According to PBEsol, Gd6CoTe2 (space group P-62m) (-3% uniaxial strain along [0001]) has a density of states N(E) averaged over approximately E$_F$ ± 0.2 eV of 1.165 states/eV per atom, a spin polarization near the Fermi level of -18.78 %, a largest local spin magnetic moment μ$_{spin}$ of 6.928 μ_B, an elastic strain energy of 6.363 meV/atom and an applied uniaxial stress (σ > 0 for tension) of -2.711 GPa. At the rSCAN level, Al$_5$NiWTi (space group P2) (uniaxial strain ∥ [010]: +3%, transverse dimensions constant) shows a density of states N(E) averaged over approximately E$_F$ ± 0.2 eV of 0.600 states/eV per atom. At the HSE06 level, CuLi$_8$ (space group I4/mmm) (+2% (100) biaxial strain) shows a density of states N(E) averaged over approximately E$_F$ ± 0.2 eV of 0.380 states/eV per atom. At the PBEsol level, Au$_8$WNb (space group P4/m) (with the lattice vectors of NbWPd$_8$) shows a density of states N(E) averaged over approximately E$_F$ ± 0.2 eV of 0.888 states/eV per atom. At the r2SCAN level, TaNb$_2$VSi$_4$ (space group Pmmm) (at a pressure of 12 GPa) shows a density of states N(E) averaged over approximately E$_F$ ± 0.2 eV of 0.519 states/eV per atom. According to SCAN, SnRuLaSi (space group P2$_1$/m) (with the lattice vectors of LaRuGeSi) has a density of states N(E) averaged over approximately E$_F$ ± 0.2 eV of 0.347 states/eV per atom. At the LDA level, Au$_3$Co$_3$Mn$_2$ (space group Pmmm) shows a density of states N(E) averaged over approximately E$_F$ ± 0.2 eV of 1.111 states/eV per atom, a spin polarization near the Fermi level of -37.69 % and a largest local spin magnetic moment μ$_{spin}$ of 3.219 μ_B. At the LDA level, Mg$_6$FeGe$_2$ (space group P$\bar{6}$2m) shows a density of states N(E) averaged over approximately E$_F$ ± 0.2 eV of 0.472 states/eV per atom, a spin polarization near the Fermi level of -29.08 % and a largest local spin magnetic moment μ$_{spin}$ of 2.292 μ_B. At the r2SCAN level, orthorhombic NiGe (-1.5% [001] uniaxial strain) shows a density of states N(E) averaged over approximately E$_F$ ± 0.2 eV of 0.256 states/eV per atom, an elastic strain energy of 1.326 meV/atom and an applied uniaxial stress (σ > 0 for tension) of -2.131 GPa. At the PBEsol level, In4GaP4Bi (space group R3m) (-3% biaxial strain in the (0001) plane) shows a density of states N(E) averaged over approximately E$_F$ ± 0.2 eV of 0.195 states/eV per atom, an elastic strain energy of 16.20 meV/atom and an avg. in-plane stress (+ = tension) of -3.439 GPa. At the MS1 level, V3WCN2 (space group Imm2) shows a density of states N(E) averaged over approximately E$_F$ ± 0.2 eV of 0.543 states/eV per atom. At the r²SCAN+rVV10 level, 6R-TaSe$_2$ (-0.5% (0001) biaxial strain) shows a density of states N(E) averaged over approximately E$_F$ ± 0.2 eV of 0.595 states/eV per atom, an elastic strain energy of 0.696 meV/atom and an avg. in-plane stress (+ = tension) of -1.018 GPa. At the vdW-DF2 level, InTlTi$_6$N$_2$ (space group P4/mmm) (remark: doubtful: the average over energy may be far from the value at the Fermi level itself, and can even change the other way) shows a density of states N(E) averaged over approximately E$_F$ ± 0.2 eV of 1.149 states/eV per atom. According to r2SCAN, Al$_3$Pd$_2$RhY$_2$La (space group Amm2) (with the lattice vectors of LaY$_2$RhPd$_2$Sn$_3$) has a density of states N(E) averaged over approximately E$_F$ ± 0.2 eV of 0.710 states/eV per atom. According to r2SCAN, PdY$_2$Si (space group P2$_1$/m) has a density of states N(E) averaged over approximately E$_F$ ± 0.2 eV of 0.333 states/eV per atom. At the optB88-vdW level, W$_2$NbS$_3$Te$_3$ (space group Cm) (+1.2% (100) biaxial strain) shows a density of states N(E) averaged over approximately E$_F$ ± 0.2 eV of 0.375 states/eV per atom. At the r2SCAN level, PbV$_4$SiN$_2$ (space group P2/m) shows a density of states N(E) averaged over approximately E$_F$ ± 0.2 eV of 0.911 states/eV per atom, a G$_{VRH}$ of 35.62 GPa, a VRH Young's modulus of 98.68 GPa, a Hill-averaged Poisson ratio of 0.385, a polycrystalline longitudinal elastic wave velocity v$_l$ of 5.003 km/s and a S-wave velocity of the polycrystalline material of 2.163 km/s. According to r2SCAN, CuAg$_2$S$_2$ (space group P2$_1$/c) (at a pressure of 8 GPa) has a density of states N(E) averaged over approximately E$_F$ ± 0.2 eV of 0.367 states/eV per atom. According to SCAN+rVV10, Al$_4$Ag$_5$ (space group Immm) has a density of states N(E) averaged over approximately E$_F$ ± 0.2 eV of 0.329 states/eV per atom. According to r2SCAN, Ti$_3$SbO$_2$ (space group P$\bar{3}$m1) (at a pressure of 3 GPa) has a density of states N(E) averaged over approximately E$_F$ ± 0.2 eV of 0.778 states/eV per atom. At the HSE06 level, NiRu$_2$Mo (space group P4/mmm) (+1.6% [100] uniaxial strain) shows a density of states N(E) averaged over approximately E$_F$ ± 0.2 eV of 0.391 states/eV per atom and a ⟨v$_F$⟩ of 7.176 10⁵ m/s. According to r2SCAN, Al$_4$Hf$_2$Zr (space group I4/mmm) has a density of states N(E) averaged over approximately E$_F$ ± 0.2 eV of 0.535 states/eV per atom. According to PBEsol, Au$_4$Rh (space group Immm) has a density of states N(E) averaged over approximately E$_F$ ± 0.2 eV of 0.803 states/eV per atom, a G$_{VRH}$ of 40.60 GPa, a VRH Young's modulus of 113.8 GPa, a Hill-averaged Poisson ratio of 0.402, a polycrystalline longitudinal elastic wave velocity v$_l$ of 3.688 km/s and a S-wave velocity of the polycrystalline material of 1.494 km/s. According to SCAN, Heusler InCo$_2$Fe has a density of states N(E) averaged over approximately E$_F$ ± 0.2 eV of 0.762 states/eV per atom, a ⟨v$_F$⟩ of 3.433 10⁵ m/s, a spin polarization near the Fermi level of -54.00 % and a largest local spin magnetic moment μ$_{spin}$ of 3.000 μ_B.